Mg$_{7}$PbSe$_{6}$Te$_{2}$ (Amm2), uniaxial strain ∥ [001]: +1.2% | GGA-PBEsol | longest distance from Se to its first shell of neighbours: 2.606 Å | mean transverse strain: -0.512 %
Pb$_{2}$MgSSe$_{2}$ (Immm), +3% (010) biaxial strain | GGA-PBEsol | longest distance from Se to its first shell of neighbours: 3.247 Å | strain normal to the (010) plane: -0.767 %
SnGe3SSe3 (Pmm2) | GGA-PBEsol | longest distance from Se to its first shell of neighbours: 3.076 Å
CuInSe$_{2}$ (Pmn2$_{1}$), -1% (010) biaxial strain | GGA-PBE | longest distance from Se to its first shell of neighbours: 2.710 Å | strain normal to the (010) plane: 0.839 %
K2FeCoSe4 (C2), +1.2% biaxial strain in the (001) plane | GGA-PBE | longest distance from Se to its first shell of neighbours: 2.335 Å | strain normal to the (001) plane: -0.413 %
CdZn2SeTe2 (Cm), -1.2% biaxial strain in the (010) plane | r²SCAN | longest distance from Se to its first shell of neighbours: 2.644 Å | strain normal to the (010) plane: 0.987 %
SnGeSe$_{2}$ (Pmc2$_{1}$), +0.75% (001) biaxial strain | rev-vdW-DF2 | longest distance from Se to its first shell of neighbours: 2.837 Å | strain normal to the (001) plane: -0.334 %
GeSb$_{2}$Se$_{2}$Te$_{2}$ (Imm2), pressure: 1 GPa | r²SCAN | longest distance from Se to its first shell of neighbours: 3.040 Å | change in volume: -2.713 %
Rb$_{2}$Pd$_{3}$Se$_{4}$ (Fddd), -1.5% (001) biaxial strain | GGA-PBEsol | longest distance from Se to its first shell of neighbours: 2.457 Å | strain normal to the (001) plane: 1.489 %
CrVSe$_{4}$ (Imma), pressure: 0.5 GPa | GGA-PBE | longest distance from Se to its first shell of neighbours: 2.504 Å | change in volume: -1.218 %
InGaSeTe (Cm), -1.5% (100) biaxial strain | PBE+D3(BJ) | longest distance from Se to its first shell of neighbours: 2.640 Å | strain normal to the (100) plane: 1.089 %
NbW$_{3}$Se$_{8}$ (Imm2), pressure: 6 GPa | PBE+D3(BJ) | longest distance from Se to its first shell of neighbours: 2.549 Å | change in volume: -8.079 %
In$_{6}$Se$_{7}$ (P2$_{1}$/m), pressure: 3 GPa | GGA-PBEsol | longest distance from Se to its first shell of neighbours: 3.021 Å | change in volume: -5.925 %
PbGeSSe (Pm), -2.4% (001) biaxial strain | rev-vdW-DF2 | longest distance from Se to its first shell of neighbours: 3.292 Å | strain normal to the (001) plane: 1.128 %
ZnHgSeTe (Pmm2), -1% (100) biaxial strain | GGA-PBE | longest distance from Se to its first shell of neighbours: 2.712 Å | strain normal to the (100) plane: 0.836 %
TeSe$_{11}$ (C2), -1.2% (001) biaxial strain | PBE+D3(BJ) | longest distance from Se to its first shell of neighbours: 2.635 Å | strain normal to the (001) plane: 0.735 %
ZrSe$_{3}$ (P2$_{1}$/m), uniaxial strain ∥ [010]: +1% | r2SCAN+D3(BJ) | longest distance from Se to its first shell of neighbours: 2.881 Å | mean transverse strain: -0.236 %
SnPb$_{3}$Se$_{4}$ (Cmmm), -0.75% (001) biaxial strain | GGA-PBE | longest distance from Se to its first shell of neighbours: 3.115 Å | strain normal to the (001) plane: 0.599 %
ZnC$_{2}$Se$_{2}$ (Pc), pressure: 6 GPa | GGA-PBEsol | longest distance from Se to its first shell of neighbours: 2.048 Å | change in volume: -7.636 %
WMoSe$_{2}$Te$_{2}$ (P2$_{1}$/m), -1.6% (001) biaxial strain | PBE+D3(BJ) | longest distance from Se to its first shell of neighbours: 2.645 Å | strain normal to the (001) plane: 1.997 %
Sn$_{4}$S$_{2}$SeTe (Pm), -1% (001) biaxial strain | rev-vdW-DF2 | longest distance from Se to its first shell of neighbours: 2.840 Å | strain normal to the (001) plane: 0.432 %
CuFeSeTe (Pmm2), +0.8% (001) biaxial strain | rev-vdW-DF2 | longest distance from Se to its first shell of neighbours: 2.427 Å | strain normal to the (001) plane: -0.707 %
CdZnSSe (Pmm2), -1% (010) biaxial strain | GGA-PBE | longest distance from Se to its first shell of neighbours: 2.642 Å | strain normal to the (010) plane: 0.881 %
Mo3ReS5Se3 (#6), +0.75% biaxial strain in the (001) plane | PBE+D3(BJ) | longest distance from Se to its first shell of neighbours: 2.547 Å | strain normal to the (001) plane: -0.349 %
NbMo$_{3}$S$_{3}$Se$_{2}$Te$_{3}$ (Pm), uniaxial strain ∥ [100]: +0.75% | PBE+D3(BJ) | longest distance from Se to its first shell of neighbours: 2.549 Å | mean transverse strain: -0.127 %
HfSn$_{3}$Se$_{8}$ (Cmmm) | GGA-PBEsol | longest distance from Se to its first shell of neighbours: 3.125 Å
AlGaV$_{2}$Se$_{8}$ (C2), -0.75% (001) biaxial strain | GGA-PBEsol | longest distance from Se to its first shell of neighbours: 2.426 Å | strain normal to the (001) plane: 0.504 %
InVSe$_{4}$ (P2$_{1}$/c), uniaxial strain ∥ [010]: -0.5% | GGA-PBEsol | longest distance from Se to its first shell of neighbours: 2.899 Å | mean transverse strain: 0.124 %
HgZn$_{2}$Se$_{3}$ (Immm) | GGA-PBEsol | longest distance from Se to its first shell of neighbours: 2.849 Å
Al$_{2}$Ga$_{6}$Te$_{3}$Se$_{3}$S$_{2}$ (Pm), pressure: 1.5 GPa | r2SCAN+D3(BJ) | longest distance from Se to its first shell of neighbours: 2.514 Å | change in volume: -4.644 %
CsRbSc2Se4 (C2/m), -1% uniaxial strain along [001] | GGA-PBE | longest distance from Se to its first shell of neighbours: 2.780 Å | mean transverse strain: 0.245 %
Mo$_{2}$Se$_{3}$Te (Imm2), +1.5% (010) biaxial strain | r2SCAN+D3(BJ) | longest distance from Se to its first shell of neighbours: 2.552 Å | strain normal to the (010) plane: -0.678 %